Computed values

* neutral Cl atom interacting with a neutral Cr atom in vacuum, lowest-energy state found, zero impact parameter, as a function of c.m. collision energy: scalar-relativistic r2SCAN (remark: not checked against measurements) distance of closest approach (at 1000 eV) 0.4709 Å, distance of closest approach (at 3000 eV) 0.3114 Å
* neutral Nb atom interacting with a neutral I atom in vacuum, lowest-energy state found, zero impact parameter, as a function of c.m. collision energy: scalar-relativistic r2SCAN (remark: not checked against measurements) distance of closest approach (at 1 eV) 2.039 Å, distance of closest approach (at 3 eV) 1.959 Å, distance of closest approach (at 10 eV) 1.788 Å, distance of closest approach (at 30 eV) 1.554 Å, distance of closest approach (at 100 eV) 1.251 Å, distance of closest approach (at 300 eV) 0.969 Å
* neutral C atom interacting with a neutral Ge atom in vacuum, lowest-energy state found, zero impact parameter, as a function of c.m. collision energy: scalar-relativistic MP2 (remark: not checked against measurements) distance of closest approach (at 1 eV) 1.348 Å, distance of closest approach (at 3 eV) 1.291 Å, distance of closest approach (at 10 eV) 1.165 Å, distance of closest approach (at 30 eV) 0.986 Å, distance of closest approach (at 100 eV) 0.745 Å, distance of closest approach (at 300 eV) 0.545 Å
* neutral Fe atom interacting with a neutral Bi atom in vacuum, lowest-energy state found, zero impact parameter, as a function of c.m. collision energy: scalar-relativistic MP2 (remark: not checked against measurements; lacks spin-orbit coupling, which matters here) distance of closest approach (at 1 eV) 2.012 Å, distance of closest approach (at 3 eV) 1.889 Å, distance of closest approach (at 10 eV) 1.682 Å, distance of closest approach (at 100 eV) 1.155 Å, distance of closest approach (at 300 eV) 0.904 Å